Computed values

Task: estimate the HSE06 result for PdTeI (P42/mmc) (r2SCAN structure) (remark: without dispersion, so weakly bound layers or chains may lie too far apart).
Answer: average Fermi velocity 10.7 ×10⁵ m/s

Task: estimate the r²SCAN+rVV10 result for the reaction N-H* + MoOCl4 → N-MoOCl3* + HCl on AlN(0001) surface terminated by NH₂ on three quarters of the top Al and by NH₃ on the remaining quarter (A = 1.00 nm² per cell) (remark: this method missed its lab check on barriers; an electron probably moves on adsorption; other bonds change too; the adsorbed molecule is an ion; the polar slab has an unscreened field).
Answer: activation barrier relative to the adsorbed state 0.78 eV

Task: estimate the RPBE//rev-vdW-DF2 result for the reaction Ti(CH3C(CH2)CH3)F3* → TiF3* + CH3C(CH2)CH3* on Al-terminated Al3Ti(110) (remark: no saddle was found on the path).
Answer: proposed-path barrier height above the adsorbed initial state 0.11 eV

Task: estimate the transition-state theory on rev-vdW-DF2//r²SCAN+rVV10 result for the reaction O-H* + HfCp(NMe2)3 → O-Hf(C5H5)(NMe2)2* + HNMe2 (HfCp(NMe2)3 = (cyclopentadienyl)tris(dimethylamido)hafnium) at a full inhibitor layer of 1,3-dimethylimidazol-2-ylidene (bound by IMe + H* → C5H9N2*; 0.8 per nm²) on amorphous HfO2 with 6.7 OH per nm² (1.19 nm² cell, gas at 10 Pa) (remark: not checked against measurements; from a constrained structure, not a true saddle; one patch of a glass that a learned potential made; the rate leaves out the wait in a deeper state, so may be far too fast; the top may be a constrained point on the way into the layer; with estimated vibrations).
Answer: k_B T² d ln k/dT for the reaction from the adsorbed state at 250 °C 0.38 eV, log10 of the rate constant from the adsorbed state in s⁻¹ at 250 °C 9.5, lg(k_rev/s⁻¹), T = 250 °C 1.2 and log10 of the reaction probability at 250 °C -5.2

Task: estimate the r²SCAN+rVV10//rev-vdW-DF2 result for NH₃ adsorbate on Ni-terminated δ-Ni₂Si(100) (lattice axes b < a < c) (remark: the same calculation in rev-vdW-DF2 missed its lab check on binding energies).
Answer: ΔG of adsorption at 200 °C and a pressure of 10 Pa, harmonic adsorbate model -0.25 eV, ΔG of adsorption at 300 °C and a pressure of 10 Pa, harmonic adsorbate model -0.04 eV and ΔG of adsorption at 400 °C and a pressure of 10 Pa, harmonic adsorbate model 0.17 eV

Q: What does PBEsol give for KCu2Se2 (I4/mmm) (r2SCAN structure)?
A: The average Fermi velocity is 3.49 ×10⁵ m/s.

Q: What does r²SCAN give for a Ga atom (bonded to 4 O; 3.04 Å from the defect) at an O vacancy (charge +2; the missing O was bonded to 1 In, 1 Ga and 1 Zn; nearest metals Zn at 2.2 Å, Ga at 3.0 Å, Zn at 3.4 Å, In at 3.4 Å and Zn at 3.4 Å) in a-InGaZnO₄ at a low density of 5.24 g/cm³ (remark: not checked against measurements; a learned potential made the glass; the structure isn't a minimum in HSE06; includes a lasting rearrangement of the glass; without the cell's charged background, about 0.2 eV higher per unit of positive charge; with the core hole its sign may differ)?
A: The initial-state gallium 1s core-electron binding energy minus its mean value in the film without defects is 0.20 eV and the Ga 1s binding energy shift in the initial-state approximation, relative to the same atom without the defect is 0.36 eV.

Task: estimate the r²SCAN result for an O atom (bonded to 1 In, 1 Ga and 2 Zn; 3.83 Å from the defect) at interstitial H (charge -1; as H on metal; nearest metals Zn at 1.7 Å, Zn at 1.9 Å, In at 2.2 Å, Zn at 2.7 Å and Ga at 3.5 Å) in amorphous phase of In-Ga-Zn-O with 1:1:2 cation stoichiometry (remark: not checked against measurements; a learned potential made the glass; usually not the lowest form at this charge; without the cell's charged background, about 0.2 eV higher per unit of positive charge; with the core hole its sign may differ).
Answer: initial-state oxygen 1s core-electron binding energy minus its mean value in the film without defects -0.19 eV and O 1s binding energy shift in the initial-state approximation, relative to the same atom without the defect -0.09 eV

Task: estimate the HSE06 on r²SCAN+rVV10 geometries result for wurtzite Al₀.₆₇Sc₀.₃₃N with 12.5% Gd on the cation sublattice (0 GPa, Al₂₆Sc₁₆Gd₆N₄₈ quasirandom supercell, single configuration) (remark: this method missed its lab check; 4f levels left out).
Answer: calculated electronic band gap (counting any defect levels) 4.13 eV

Task: estimate the LC-ωPBE result for a Si dangling bond (backed by two Si and one O) near the interface of HfSiO4 on Si(001) (0.6 Å into the Si from interface 2, the lower (001) face of Si against HfSiO4, total charge 0, reaction: Si• + HF → Si-F + H) (remark: one path at one site in one model; the released atom ends up bonded, not free; an end point may not be fully relaxed; more than one step, with one saddle converged; the path dips below its start; not checked against measurements).
Answer: forward energy barrier 1.59 eV

Task: estimate the RPBE//rev-vdW-DF2 result for *CH₂OH → *HCHO + *H over Rh(111) (remark: not checked against measurements).
Answer: energy change of the surface reaction, each species adsorbed on its own -0.09 eV

Q: What does PBEsol give for Mo self-diffusion along the Σ17 (530)[001] symmetric tilt grain boundary in bcc Mo (remark: the same calculation in r2SCAN missed its lab check)?
A: The activation energy for diffusion along [001] (including any defect formation energy) is 2.30 eV and the activation energy for diffusion along [35̄0] (including any defect formation energy) is 2.51 eV.

Q: What does r²SCAN ΔSCF on r²SCAN+rVV10 geometries give for a C atom (in C2H5; bonded to 3 H and C) of reacted ZnEt2 (split into C2H5Zn (on Al) and C2H5 (on Al)) on bare Al(111) (coverage 0.91 per nm²) (remark: not checked against measurements; other products may be lower)?
A: The ΔBE (C 1s, adsorbate-free surface WF added) vs. C bonded to 3 H and C in DEZn gas is -1.93 eV, the initial-state part of the C 1s shift (relative to C bonded to 3 H and C in gaseous ZnEt2, after adding the adsorbate-free surface's work function) is 0.13 eV and the final-state (screening) part of the C 1s shift (relative to C bonded to 3 H and C in gaseous ZnEt2, after adding the adsorbate-free surface's work function) is -2.06 eV.

Q: What does ωB97M-V//ωB97X-D3(BJ) give for the ionizing electron–RuI₂(CO)₂ collision producing RuI₂(CO) + CO⁺ + 2e in the gas phase (remark: not checked against measurements)?
A: The thermodynamic threshold energy at 0 K is 15.79 eV.

Task: estimate the B2GP-PLYP-D3(BJ)//ωB97X-D3(BJ) result for gaseous GeEtCl3 (name: trichloro(ethyl)germane) (remark: not checked against measurements).
Answer: VIE 10.97 eV, adiabatic ionization energy 10.14 eV, AEA 1.18 eV and E(neutral) − E(anion) at the anion's equilibrium geometry 3.02 eV

Q: What does r²SCAN+rVV10//rev-vdW-DF2 give for the reaction cyclo[C(CH3)(O)CHCHCHCH]* → (MeCp)* + O* on Ir(211) (remark: not checked against measurements)?
A: The energy change of the surface reaction, each species adsorbed on its own is -0.93 eV.

Task: estimate the LAK on r²SCAN geometries result for an O atom (bonded to 4 In; 3.26 Å from the defect) (the higher in coupling of 2 such) at interstitial H (charge +1; as a hydroxyl; nearest metals In at 2.4 Å, In at 2.6 Å, In at 2.7 Å, In at 2.7 Å and Ga at 2.9 Å) in amorphous indium-gallium oxide (2:1 In:Ga) (remark: such values missed their lab check; a learned potential made the glass).
Answer: ¹⁷O quadrupolar coupling constant C_Q -1.83 MHz

Q: What does RPBE give for Cu self-diffusion in bulk fcc Cu (remark: the same calculation in r2SCAN missed its lab check)?
A: The energy of formation of a Cu vacancy is 1.01 eV and the Cu self-interstitial formation energy is 3.05 eV.

Q: What does rev-vdW-DF2 give for the formation of C* and OH* from CH* and O* on the Ru(0001) facet (remark: not checked against measurements)?
A: The energy change of the surface reaction, each species adsorbed on its own is 0.78 eV.

Q: What does RPBE give for diffusion of the Cu vacancy along the metastable form of the coincidence interface of Al-terminated θ-CuAl2(001) with N-terminated WC-type TaN(0001) (near-coincidence 3:15 cell, rotated through 15°, TaN layer under 0.1% and -3.7% in-plane strain) (remark: the same calculation in r2SCAN missed its lab check; an idealized interface; the clean interface may be only metastable; a lower structure may exist)?
A: The segregation energy referenced to the identical defect in bulk CuAl₂ (negative values favor segregation) is -0.71 eV.

Q: What does optB88-vdW//r²SCAN+rVV10 give for the reaction N-H* + HfCp(NMe2)3 → N-Hf(C5H5)(NMe2)2* + HNMe2 (HfCp(NMe2)3 = (cyclopentadienyl)tris(dimethylamido)hafnium) at a full inhibitor layer of butylamine (bound by BuNH2 → C4H11N*; 1.7 per nm²) on a-Si₃N₄ surface bearing 4.3 NH₂ groups and 4.3 NH groups per nm² (A = 1.16 nm² per cell) (remark: not checked against measurements; a spectator ligand has slipped on or left its metal; its edge-sharing tetrahedra may be unusually reactive; one patch of a glass that a learned potential made; the slab has a lower form)?
A: The adsorbed-product state energy with respect to the isolated reactants is -0.83 eV.

Q: What does ωB97X-D3(BJ) give for gaseous RuO4⁻ (doublet, anion of: ruthenium tetroxide)?
A: The Ru–O distance (center to ligand) is 1.703 Å, the minimum O-Ru-O angle is 108 deg and the largest oxygen–ruthenium–oxygen bond angle is 113 deg.

Q: What does r²SCAN + SOC + Boltzmann transport with a constant mean free path give for BaMg₂ (P6₃/mmc, #194) (DFT-r2SCAN optimised crystal structure) (remark: not checked against measurements)?
A: The [ρ(B) − ρ(0)]/ρ(0) (orbital, B ⊥ J, mean of three axes, Bλ = 100 T nm) is 4.7 %, the [ρ(B) − ρ(0)]/ρ(0) (orbital, B ⊥ J, mean of three axes, Bλ = 1000 T nm) is 110 %, the three-axis-averaged longitudinal orbital magnetoresistance at Bλ = 100 T·nm is 1.2 % and the three-axis-averaged longitudinal orbital magnetoresistance at Bλ = 1000 T·nm is 15 %.

Q: What does rev-vdW-DF2 give for the reaction MoO2Br2* + SiCl3* → MoO2Br* + SiBrCl3* on Si-terminated hexagonal MoSi2(10-11) (remark: the surface itself rearranges; a lower path, on which other bonds change too, may exist; further bonds break past the saddle)?
A: The TS Mo···Br distance (bond cleavage) is 2.69 Å, the Br–Si distance in the transition state, forming bond is 2.74 Å, the magnitude of the TS imaginary frequency with the slab atoms held fixed is 88 cm-1, the net adsorbate charge at the transition state from Bader analysis is -2.46 e and the zero-point energy contribution to the forward activation barrier is -0.02 eV.